## cation-deficient rocksalt ZnO with 4.17% Zr and 4.17% compensating vacancies on the cation sublattice, cell and ions relaxed to zero stress, single Zn$_{44}$Zr$_{2}$O$_{48}$ SQS cell
r²SCAN+rVV10 results
effective coordination number of Zr: 5.6
mean bond length of Zr: 2.094 Å
effective coordination number of Zn: 5.9
mean bond length of Zn: 2.125 Å
effective coordination number of O: 5.7
mean bond length of O: 2.124 Å

## Pca2₁ ZrO$_{2}$, in-plane cell vectors of the polar phase's (101) plane scaled by -1% biaxial strain, own orientation of lowest energy
r²SCAN+rVV10 results
effective coordination number of Zr: 6.8
mean bond length of Zr: 2.140 Å
effective coordination number of O: 3.4
mean bond length of O: 2.138 Å

## antipolar orthorhombic (Pbca) ZrO2 with uncompensated vacancies on 1.56% of the O sites, clamped to the polar phase's (001) plane at 0% biaxial strain, in its own lowest orientation, Zr32O63 cell
r²SCAN+rVV10 results
effective coordination number of Zr: 6.7
mean bond length of Zr: 2.148 Å
effective coordination number of O: 3.4
mean bond length of O: 2.146 Å

## (110)-oriented BaTiO$_{3}$/BaZrO$_{3}$ perovskite superlattice, alternating 1 and 1 cation layers, stress-free, space group P4mm
r²SCAN+rVV10 results
remark: not checked against measurements
effective coordination number of Zr: 6
largest displacement of Zr from its ideal site: 0.05 Å
mean bond length of Ti: 1.935 Å
shortest bond of Ti: 1.804 Å
effective coordination number of Ti: 5
largest displacement of Ti from its ideal site: 0.21 Å